Calculations on SrGeSeO₆ (P312) with r2SCAN+D3(BJ)-ATM yield an E_form of -1.77 eV atom⁻¹.
Calculations on L1₂-ordered Pt₃Ag (-1% uniaxial strain along [110]) with HSE yield a Fermi velocity averaged over the Fermi surface of 5.528 10⁵ m/s, a strain-induced change in total energy of 1.017 meV/atom and a longitudinal stress in uniaxial tension (+) or compression (−) of -2.076 GPa.